Computed values

When nitrogen incorporated on the oxygen sublattice (site 3 of 6) in Ga3AlO6 [Cm, #8] (with 4.17% nitrogen) is calculated with DFT (PBEsol), the a-axis lattice constant is 12.21 Å, the lattice constant b is 3.007 Å, the c is 5.777 Å, the average distance from the dopant site to its 4 nearest neighbors is 1.999 Å and the volume change per atom is 0.492 %. We ran PBE+D4 on a (11-20)-oriented InGaN2 surface [P3m1, #156] (film 8.4 angstroms in thickness) (remark: doubtful: it includes the strain energy of another functional's geometry) and found that its γ_surf is 1.61 J/m^2.